Calculated properties

With HSE, we obtain for Hf$_2$N$_2$O (C2/m, No. 12) a calculated band gap of 3.0 eV.
With AM05, we obtain for NaBeAs (P6$_3$/mmc, No. 194) a heat of formation of -0.3 eV/atom.
With r²SCAN, we obtain for SrPdSi (P6$_3$/mmc, No. 194) (remark: without LO-TO splitting) a highest Γ-point phonon frequency of 296 cm⁻¹.
With LAK, we obtain for CsIn2NbTe4 (I-42m) a calculated band gap of 1.4 eV.
With r²SCAN, we obtain for Sr$_2$Ag$_2$PAs (P$\bar{6}$m2, No. 187) a lowest ω$_{opt}$(Γ) (< 0 if imaginary) of 67.96 cm⁻¹.
With HSE, we obtain for ZnSn (P$\bar{6}$m2, No. 187) a density of states within about 0.2 eV of the Fermi energy of 0.365 states/eV per atom and a Fermi velocity averaged over the Fermi surface of 15.18 10⁵ m/s.
With r²SCAN, we obtain for Cs$_3$PS$_4$ (I$\bar{4}$3m, No. 217) a hole effective mass m$_h$* harmonically averaged over directions of 2.255 m_e.
Calculations on Ti$_2$V$_2$C$_3$ (I4/mmm, No. 139) with PET-OMat-S (machine-learned potential) yield an elastic stiffness constant C$_{44}$ of 122.3 GPa, a Poisson's ratio from the Hill-averaged bulk and shear moduli of 0.248, a polycrystalline longitudinal sound velocity of 9.042 km s⁻¹, a transverse sound velocity v$_t$ of the polycrystalline aggregate of 5.234 km s⁻¹ and a Θ$_D$ (elastic) of 782.6 K.
With HSE, we obtain for Zr$_2$Zn$_2$Ag$_2$InAl (P$\bar{4}$m2, No. 115) a calculated band gap of 0.0 eV.
With GGA-PBEsol, we obtain for LiSr$_2$AuO$_4$ (P4/mmm, No. 123) a hole effective mass m$_h$* harmonically averaged over directions of 1.254 m_e, a polycrystalline shear modulus in the Voigt-Reuss-Hill approximation of 50.03 GPa, a Young's modulus (Voigt–Reuss–Hill average) of 128.0 GPa, an elastic stiffness constant C$_{11}$ of 242.2 GPa and an elastic stiffness constant C$_{12}$ of 55.90 GPa.
Calculations on SnSi7 (P3m1) (+3.6% biaxial strain in the (0001) plane) with r²SCAN yield a density of states within about 0.2 eV of the Fermi energy of 0.036 states/eV per atom, a total energy per atom referenced to zero strain of 33.80 meV per atom and a mean biaxial stress (tension positive) of 6.482 GPa.
With r²SCAN, we obtain for CsNO$_2$ (Imm2, No. 44) (remark: doubtful) an average electron effective mass of 4.01 m_e.
With r²SCAN, we obtain for GeSn$_3$Te$_3$Se (Amm2, No. 38) (remark: without LO-TO splitting) a highest Γ-point phonon frequency of 165 cm⁻¹.
With DFT-LDA, we obtain for half-Heusler TiNiGe an average electron effective mass of 0.87 m_e.
With r²SCAN, we obtain for CrAg8 (I4/mmm) a density of 9.807 g/cm3, a mean NN distance of 2.886 Å, a unit-cell edge length a of 8.694 Å, a c lattice constant of 4.099 Å and a mean bond length between the Ag site and its 12 nearest neighbours of 2.899 Å.
Calculations on Zn$_2$ScAl$_3$O$_8$ (R$\bar{3}$m, No. 166) (on the lattice of Zn2ScGa3O8) with r²SCAN yield a calculated band gap of 3.9 eV.
Calculations on TiCuZnIn (F$\bar{4}$3m, No. 216) with HSE yield a heat of formation of 0.0 eV/atom.
Calculations on ordered Rb$_2$Se$_{0.5}$Te$_{0.5}$ (R$\bar{3}$m, No. 166) (-3.6% biaxial strain in the (11-20) plane, other dimensions held) with evGW0@r2SCAN yield a calculated band gap of 3.7 eV.
Calculations on MgYSn2 (I4/mmm) with r²SCAN (remark: without LO-TO splitting) yield a highest Γ-point phonon frequency of 228 cm⁻¹.
With N12, we obtain for ZnS (I4/m) a direction-averaged optical dielectric constant of 4.680, a directionally averaged long-wavelength refractive index of 2.163 and a refractive index difference n$_e$ − n$_o$ of 0.035. In the lab, ZnS (phase not stated) shows a refractive index of 2.35 (at 589 nm, 293 K). In the lab, ZnS (wurtzite, P63mc) shows a size of the birefringence of 0.004 (single crystal, at 1400 nm). In the lab, ZnS (zincblende, F-43m) shows an electronic permittivity of 5.
Calculations on Cs2Au2TeSe5 (C2) with GGA-PBEsol yield a polycrystalline longitudinal sound velocity of 2.078 km s⁻¹, a transverse sound velocity v$_t$ of the polycrystalline aggregate of 1.099 km s⁻¹ and a Θ$_D$ (elastic) of 116.3 K.
Calculations on Y$_6$NbO$_{12}$ (R$\bar{3}$, No. 148) with MS-PBEl yield a mean atomic volume of 14 A^3/atom.
With optB88-vdW, we obtain for Hf4TaW3Si4 (I-42m) (-0.75% biaxial strain in the (001) plane) a density of states within about 0.4 eV of the Fermi energy of 0.456 states/eV per atom.
Calculations on Sn$_2$Si$_3$C$_4$Ge (P3m1, No. 156) (+1% uniaxial strain along [11-20]) with GGA-PBEsol (remark: without LO-TO splitting) yield a highest Γ-point phonon frequency of 799 cm⁻¹.